Computed values

1. Sc5HfC4(4 0 1) slab (C2/m, no. 12): r²SCAN surface formation energy 1.5 J/m^2
2. KBa4Sb3O(1 0 0) slab (I4/mcm, no. 140): r²SCAN+rVV10 surface formation energy 0.5 J/m^2
3. Ag16Cu8RuO4(PO4)7(1 0 0) slab (P1, no. 1): r²SCAN (remark: may be polar) surface formation energy 0.5 J/m^2
4. Pd7SnSb2(0 1 0) slab (P21/m, no. 11): r²SCAN surface formation energy 0.8 J/m^2